DFT results

crystal; symmetry; case; method; result; expt.
Mg6Hf2ZrIn3; C2/m; at 6 GPa; r2SCAN meta-GGA; lowest optical phonon frequency at Γ (imaginary shown as negative) 83.19 cm⁻¹; -
Ti₅VNiPd; #25; under biaxial strain of +1.5% in the (100) plane; r2SCAN meta-GGA; lowest optical phonon frequency at Γ (imaginary shown as negative) 139.8 cm⁻¹; -
Cu₃ZnGa₂; #123; -; DFT (PBEsol); lowest optical phonon frequency at Γ (imaginary shown as negative) 82.06 cm⁻¹; -
CaO (calcium oxide); #194; under biaxial strain of +0.75% in the (0001) plane; r2SCAN meta-GGA; "lowest optical phonon frequency at Γ (imaginary shown as negative) 179.4 cm⁻¹; average electronic part of the relative permittivity 3.586; directionally averaged long-wavelength refractive index 1.894; optical anisotropy Δn (ne − no) 0.026"; "unstrained CaO (Fm-3m): refractive index 1.838 (free lime in clinker); unstrained CaO (rock-salt, Fm-3m): electronic permittivity 3.3"
ordered Hf₀.₅Zr₀.₅Au₄; #83; -; DFT (PBEsol); lowest optical phonon frequency at Γ (imaginary shown as negative) 54.83 cm⁻¹; -
ordered Ga₀.₅Al₀.₅P; #166; under biaxial strain of +3% in the (0001) plane; r2SCAN meta-GGA; lowest optical phonon frequency at Γ (imaginary shown as negative) 28.53 cm⁻¹; -
In5GaP4Sb2; C222; -0.5% uniaxial strain along [010]; SG4; lowest optical phonon frequency at Γ (imaginary shown as negative) 38.92 cm⁻¹; -
Ge₂As₂S₅; #164; -; rVV10; lowest optical phonon frequency at Γ (imaginary shown as negative) -95.73 cm⁻¹; -
NbAu₂; #139; -; HSE06 hybrid DFT; lowest optical phonon frequency at Γ (imaginary shown as negative) 81.90 cm⁻¹; -
CsCdP; #187; -; DFT-LDA; lowest optical phonon frequency at Γ (imaginary shown as negative) 68.87 cm⁻¹; -
Fe₃Ga; #71; uniaxially strained by -1% along [010]; HSE06 hybrid DFT; lowest optical phonon frequency at Γ (imaginary shown as negative) 149.3 cm⁻¹; -
4H-tin disulfide; -; shear strain of +3.6% between the [0001] and [11̄00] directions; r2SCAN+D3(BJ); lowest optical phonon frequency at Γ (imaginary shown as negative) 23.73 cm⁻¹; -
CaCuGaAl₂; #107; -; PET-OMat-S (machine-learned potential); lowest optical phonon frequency at Γ (imaginary shown as negative) 126.3 cm⁻¹; -
Sr₄Sb₂O; #107; uniaxial ε_[001] = +2%, ε⊥ = 0; DFT (PBEsol); lowest optical phonon frequency at Γ (imaginary shown as negative) 65.40 cm⁻¹; -
MoSi2-type Ti₂Pd; #139; uniaxial ε_[100] = -2.25%, ε⊥ = 0; DFT-LDA; lowest optical phonon frequency at Γ (imaginary shown as negative) 166.7 cm⁻¹; -
AgCuZnSiSe₄; #82; -; HSE12; lowest optical phonon frequency at Γ (imaginary shown as negative) 52.42 cm⁻¹; -
AgCNS; #58; under biaxial strain of +1.5% in the (001) plane; HSE06 hybrid DFT; lowest optical phonon frequency at Γ (imaginary shown as negative) 17.69 cm⁻¹; -
fluorite-type strontium chloride; -; uniaxially strained by -2.4% along [110]; rVV10; lowest optical phonon frequency at Γ (imaginary shown as negative) 137.4 cm⁻¹; -
YV₂Ge₂; #139; -; r2SCAN meta-GGA; "lowest optical phonon frequency at Γ (imaginary shown as negative) 130.9 cm⁻¹; phonon-induced electrical resistivity parallel to the basal plane at room temperature 18.40 μΩ cm; phonon-limited resistivity along the c axis at room temperature 140.3 μΩ cm; electron-phonon coupling constant λ 0.189; mean free path of electrons at room temperature 8.856 nm"; -
Rb₂CaMgAs₂; #115; -; DFT-LDA; lowest optical phonon frequency at Γ (imaginary shown as negative) 65.90 cm⁻¹; -
ScGaAl₂N₄; #111; -; r2SCAN meta-GGA; "lowest optical phonon frequency at Γ (imaginary shown as negative) 207.7 cm⁻¹; orientation-averaged phonon thermal conductivity at room temperature 71.39 W/m-K; κph(300 K) perpendicular to the c axis 72.73 W/m-K; κph ∥ c at room temperature 68.71 W/m-K; isotopically pure lattice thermal conductivity κ_pure at room temperature, averaged over x, y and z 73.14 W/m-K"; -
In2Ga3P4Sb; R3m; -1.6% biaxial strain in the (0001) plane; DFT (PBEsol); lowest optical phonon frequency at Γ (imaginary shown as negative) 36.32 cm⁻¹; -
Hf₂PbGeO₈; #35; -; DFT (PBEsol); lowest optical phonon frequency at Γ (imaginary shown as negative) 69.49 cm⁻¹; -
Nb₃MoS₈; #160; +3% biaxial strain parallel to (0001), zero out-of-plane strain; rVV10; lowest optical phonon frequency at Γ (imaginary shown as negative) 85.56 cm⁻¹; -
HgPbCl₆; #148; -; PET-MAD-S 1.6+D3(BJ) (machine-learned potential); lowest optical phonon frequency at Γ (imaginary shown as negative) 41.63 cm⁻¹; -
Ba2Fe2OSe2F2; I4/mmm; -; r2SCAN meta-GGA; lowest optical phonon frequency at Γ (imaginary shown as negative) 74.72 cm⁻¹; -
Ni₂AuCd; #123; uniaxial ε_[100] = +1%, ε⊥ = 0; DFT (PBEsol); lowest optical phonon frequency at Γ (imaginary shown as negative) 82.90 cm⁻¹; -
Zr₂Co; #140; -; DFT (PBEsol); lowest optical phonon frequency at Γ (imaginary shown as negative) 77.43 cm⁻¹; -
ordered Al₁.₅In₀.₅S₃; #146; at the lattice parameters of Sc₃InS₆; DFT (PBEsol); lowest optical phonon frequency at Γ (imaginary shown as negative) 84.65 cm⁻¹; -
CaTa₂O₆ (calcium metatantalate); #12; -; r2SCAN+D3(BJ)-ATM; "lowest optical phonon frequency at Γ (imaginary shown as negative) 118.8 cm⁻¹; average electronic part of the relative permittivity 3.725; directionally averaged long-wavelength refractive index 1.930"; -
GeS₂ (germanium disulfide); #152; under biaxial strain of -1.5% in the (0001) plane; r2SCAN meta-GGA; lowest optical phonon frequency at Γ (imaginary shown as negative) 65.84 cm⁻¹; -
SnPtS2Se2; P-6m2; -; r2SCAN+rVV10; lowest optical phonon frequency at Γ (imaginary shown as negative) -57.03 cm⁻¹; -